Computed values

extra O atom at an interstitial site near the amorphous SiO2/amorphous InGaZnO4 interface (2.9 Å into the amorphous InGaZnO4 from interface 2, bonded to 2 O + 1 Zn at charge +2, bonded to 1 In + 1 Si + 2 Zn at charge -2) was studied in hybrid DFT (HSE06) (remark: one site in one model; a metastable level; includes a wider rearrangement of the stack; not converged with the cell's size; an unsure charge correction; its depth differs with its charge; this method missed its lab check; includes rebonding), where its vertical level above valence band of amorphous InGaZnO4 (charge -1 to -2) equals 3.57 eV, its relaxation energy after the vertical transition (charge -1 to -2) equals 2.09 eV, its vertical level above valence band of amorphous InGaZnO4 (charge -2 to -1) equals 0.10 eV, its relaxation energy after the vertical transition (charge -2 to -1) equals 1.39 eV and its mass-weighted displacement ΔQ between the charge states (-1/-2) equals 13.8 amu^½ Å.